First-principles data

Q: What does DFT (PBEsol) give for a sheet of TaMoS4 (isotropic in-plane strain of +3%)?
A: The WF is 6.07 eV.

Q: What does DFT (PBE) give for Ru4GeSi (P-6m2)?
A: The total magnetic moment per atom is 0.28 μ_B/atom.